Calculated properties

The (110) surface of Nb5W4 (space group I4/mmm) (13.7 Å film) was studied in vdW-DF3-opt1, where its density of states N(E) averaged over approximately EF ± 0.2 eV equals 0.863 states/eV per atom.
The (010) surface of Sc6IrAg5 (space group Cmmm) (7.1 Å film) was studied in MVS, where its density of states N(E) averaged over approximately EF ± 0.2 eV equals 0.885 states/eV per atom.
Within vdW-DF2, the (101) surface of VIr2 (space group I41/amd) (7.4 Å film) is found to have a density of states N(E) averaged over approximately EF ± 0.2 eV of 0.971 states/eV per atom and a maximum local spin moment of 0.000 μ_B.
Within HSE06 hybrid DFT, a (100)-oriented LaAg5Zn7 surface (space group C2, monoclinic) (9.1 Å thick) is found to have a density of states N(E) averaged over approximately EF ± 0.2 eV of 0.305 states/eV per atom.
a (010)-oriented LaAu3As2 surface (space group P-1, triclinic) (14.1 Å thick) was studied in HSEsol, where its density of states N(E) averaged over approximately EF ± 0.2 eV equals 0.113 states/eV per atom.
The (001) surface of Li2CuSn2 (space group I41/amd) (9.6 Å film) was studied in r2SCAN meta-GGA, where its density of states N(E) averaged over approximately EF ± 0.2 eV equals 0.491 states/eV per atom.
Within HSE06 hybrid DFT, the (010) surface of NbCoGe (space group Pnma) (5.6 Å film) is found to have a density of states N(E) averaged over approximately EF ± 0.2 eV of 0.780 states/eV per atom.
a (100)-oriented Sc5Sb4Se surface (space group Immm, orthorhombic) (8.1 Å thick) was studied in DFT-LDA, where its density of states N(E) averaged over approximately EF ± 0.2 eV equals 0.489 states/eV per atom.